Computed values

At the PBEsol ΔSCF on r2SCAN+rVV10 geometries level, an O atom (in a molecule with no bond to the surface; bonded to H and C; donating an H bond to O) of intact adsorbed 2,2,6,6-tetramethyl-3,5-heptanedione (enol) on α-cristobalite SiO2(101) with 2.4 OSiMe3 and 2.4 OH per nm² (coverage 0.61 per nm²) (remark: its lab check passed, but had no case like this; one of several forms of this termination) shows an O 1s core ionization energy (relative to the vacuum level of the surface with no adsorbate, calibrated using one experimental peak) of 538.28 eV and an O 1s core-level shift with respect to the substrate line of 1.06 eV.
According to DLPNO-CCSD(T)/CBS//B3LYP-D4 plus ωB97M-V/SMD solvation, Si nitride Si-N bond cleavage by OH⁻ (Si(OH)$_{3}$-NHSiH$_{3}$ cluster, aqueous phase) (associative path, 1 extra explicit water, 1 M etchant) (remark: this method missed its lab check; the change with temperature is unreliable; with so few waters the barrier may be far off; ωB97M-V's Si-N barriers are far below those from measured etch rates) has a log10(k$_{Eyring}$/s⁻¹) per bond at 80 °C with 1 mol/L etchant of 4.5.
At the harmonic transition-state theory on RPBE//rev-vdW-DF2 level, the reaction Pt(CH3)3(Cp)* → Pt(cyclo[CCHCHCHCH])(CH3)3* + H* on Pt(111) (remark: the barrier may be too low, as DFT didn't follow the whole path) shows a log10 of the reactive sticking coefficient at 300 °C of -11.8.
At the rev-vdW-DF2 level, the dissociation step *CHCHC → *CHC + *CH on O/Ir(211) with 5.5 O atoms per nm² already on the surface (slab cell with a surface area of 1.09 nm²) (remark: not checked against measurements) shows an energy of reaction with all species adsorbed separately of -0.30 eV.
At the DD-RSH-CAM level, chromium replacing silicon (CrSi) in zircon-type ZrSiO$_{4}$ shows a d$_{min}$(Cr–O), q = -1 of 1.82 Å, a chromium displacement from the lattice site in the -1 charge state of 0.00 Å, a d$_{min}$(Cr–O), q = -2 of 1.91 Å and a chromium displacement from the lattice site in the -2 charge state of 0.00 Å.
At the HSE06 on r2SCAN geometries level, an O atom (bonded to 2 In and 1 Ga; 3.11 Å from the defect) at interstitial H (charge -1; as H on metal; nearest metals Zn at 1.7 Å, Zn at 2.0 Å, In at 2.4 Å, In at 2.8 Å and Ga at 3.6 Å) in amorphous oxide with a metal composition of In:Ga:Zn = 2:3:1 (remark: such values missed their lab check; a learned potential made the glass; usually not the lowest form at this charge; includes a lasting rearrangement of the glass) shows a ¹⁷O QCC (C_Q) of 5.95 MHz.
At the HSE06 on r2SCAN geometries level, an O atom (bonded to 2 In, 1 Ga and 1 Zn; 3.00 Å from the defect) at an O vacancy holding two H (charge +2; as one H on metal and a hydroxyl; the missing O was bonded to 1 In, 2 Ga and 1 Zn; nearest metals Ga at 1.7 Å, Zn at 2.0 Å, In at 2.2 Å, Ga at 2.9 Å and In at 3.8 Å) in amorphous oxide with a metal composition of In:Ga:Zn = 2:1:1 (remark: such values missed their lab check; a learned potential made the glass; the sign means little, as η is near 1) shows a ¹⁷O QCC (C_Q) of -2.65 MHz.
According to G0W0 from r2SCAN + r2SCAN relaxation energies, Cd on B's site in cubic BAs (F-43m) (remark: not converged with the cell's size; not checked against measurements) has an acceptor ionization energy (0/1-) of 0.57 eV.
At the PBEsol ΔSCF on r2SCAN+rVV10 geometries level, a surface Al atom (bonded to 3 N; 2.0 Å below the adsorbate-free surface's top heavy atom) beside intact adsorbed MoO2Cl2 on AlN(0001) surface with three F atoms per four surface Al atoms (θ = 1.00 nm⁻²) (remark: its lab check passed, but had no case like this; the slab has an unscreened polarization field; the slab's own field lowers the top's lines by roughly 0.55 eV against the substrate's; a bond of the surface opens) shows an Al 2p3/2 core-level shift with respect to the substrate line of 0.69 eV.
At the LC-ωPBE-D3(BJ)/SMD//B3LYP-D4 level, the aqueous cleavage of the Si-O bond of SiF3-OH by H3PO4 with H3O⁺ (3 further explicit waters, etchant at 1 mol/L, its parts already together, associative path) (remark: this method missed its lab check) shows a Gibbs free energy of the product complex relative to the separated reactants at 25 °C of 37.0 kJ/mol.
At the r2SCAN-D4//ωB97X-D3(BJ) level, Sn(CH$_{3}$)$_{3}$(OH) + H$_{2}$O → Sn(CH$_{3}$)$_{2}$(OH)$_{2}$ + CH$_{4}$ (gas-phase protonolysis) (remark: the same calculation in ωB97M-V missed its lab check on activation energies) shows an activation enthalpy ΔH‡ at 298 K for the singlet pathway from isolated reactants of 102.7 kJ/mol.
At the PBEsol on HSE06 geometries level, zinc replacing gallium next to zinc replacing gallium (ZnGa–ZnGa) in wurtzite GaN (P6$_{3}$mc, #186) (charge 0, spin 1, about Cs symmetry, nucleus: Ga with 4 N at 1.92 to 1.96 Å, 3.83 Å from the atom with the most spin) (remark: probably depends on the cell's size; the isotropic part lacks core polarization) shows a gallium-69 contact hyperfine constant of -21.1 MHz and a ⁶⁹Ga anisotropic hyperfine parameter b (A∥ = a + 2b) of 0.41 MHz.